[r2SCAN+rVV10] SiF₄ adsorbate on a bare silicon (100) substrate, p(2×2) buckled-dimer surface, coverage 0.85 per nm², reacted: split into SiF3 (on Si) and F (on Si), 1 Si-F bond opened (remark: this method missed its lab check; other products may be lower): energy change on reactive adsorption of the gas-phase molecule (negative if exothermic) = -1.81 eV
[HSE06-D3//r2SCAN+rVV10] Zr(NEtMe)4 adsorbed on amorphous SiO2 with 4.1 OH per nm², coverage 0.69 per nm², reacted: ZrC12H34N4 (with H2 from the surface, on O) (remark: the same calculation in r2SCAN+rVV10 missed its lab check; one small patch, and a learned potential made the glass; the surface is metastable, as it has a lower form; other products may be lower): energy change on reactive adsorption of the gas-phase molecule (negative if exothermic) = -3.46 eV
[rev-vdW-DF2//r2SCAN+rVV10] F₂/fluorinated m-HfO₂(1̄11) (18.3 F nm⁻²), coverage 0.76 per nm², reacted: split into 2 × F (on Hf), 1 F-F bond opened (remark: not checked against measurements; the surface is metastable, as it has a lower form; other products may be lower): energy change on reactive adsorption of the gas-phase molecule (negative if exothermic) = -3.35 eV
[r2SCAN+rVV10] HI(ads) on a-Al₂O₃, OH site density 7.2 /nm², coverage 0.90 per nm², reacted: split into I (unbound) and H (on O), 1 I-H bond opened (remark: not checked against measurements; one small patch, and a learned potential made the glass; the surface is metastable, as it has a lower form; other products may be lower): energy change on reactive adsorption of the gas-phase molecule (negative if exothermic) = -1.45 eV